Calculated properties

With DFT (LDA), we obtain for Ga2TeS4 [C2/m] an electron band mass of 0.36 m₀.

With DFT-HSE06, we obtain for ordered Hf$_{0.6}$Zr$_{0.4}$N [Cm] a D(E) averaged from about 0.4 eV below to about 0.4 eV above E$_{F}$ of 0.260 states/eV per atom.

With DFT-PBEsol, we obtain for the (001) facet of Cu$_{2}$ZrS$_{3}$ [C2/m] (6.4 Å slab) a γ$_{surf}$ of 0.46 J/m².

Calculations on MoPd2 [Immm] with EAM (force field) yield a cell volume per atom of 15.8 Å^3/atom.

Calculations on SrBiCuS$_{3}$ [Cmcm] with DFT-r2SCAN yield a median optical excitation energy of 4.754 eV.

Calculations on the Cu$_{Al}$ (q = 0) defect in Pt$_{2}$Cu$_{2}$Al [R$\bar{3}$m] (calculated in a cell of 35 atoms) with DFT-PBEsol yield a D(E) averaged from about 0.4 eV below to about 0.4 eV above E$_{F}$ of 0.568 states/eV per atom.

Calculations on In$_{8}$P$_{3}$As$_{2}$Sb$_{3}$ [Cm] with DFT-r2SCAN yield a unit-cell edge length a of 7.587 Å, a b-axis lattice constant of 4.382 Å and a unit-cell edge length c of 28.86 Å.

With r2SCAN+SOC, we obtain for the (10$\bar{1}$0) facet of Mg$_{3}$Ru$_{2}$PtSn$_{3}$ [P$\bar{6}$2m] (6.5 Å slab) (remark: doubtful: it includes the strain energy of another functional's geometry) a γ$_{surf}$ of 1.28 J/m².

With DFT-HSE06, we obtain for the (010) facet of Y$_{6}$ZnSe$_{5}$ [C2/m] (18.2 Å slab) a calculated VBM–CBM gap of 0.00 eV.

Calculations on Al substituting for Ge in Co3Ga2Ge [Cmmm] (1 in 4) with DFT-PBEsol yield a D(E) averaged from about 0.4 eV below to about 0.4 eV above E$_{F}$ of 0.571 states/eV per atom, a spin polarization around the Fermi energy of 21.05 %, a net spin magnetic moment per cell of 5.087 μ_B and a maximum site-projected spin moment of 0.485 μ_B.

With DFT-PBEsol, we obtain for the (001) facet of LaSbO$_{4}$ [C2/c] (6.1 Å slab) an electron affinity χ of 3.62 eV.

With DFT-r2SCAN, we obtain for the V$_{Pd}$ (q = 0) defect in BaPd$_{2}$Al$_{5}$ [Immm] (calculated in a cell of 32 atoms) a D(E) averaged from about 0.4 eV below to about 0.4 eV above E$_{F}$ of 0.341 states/eV per atom.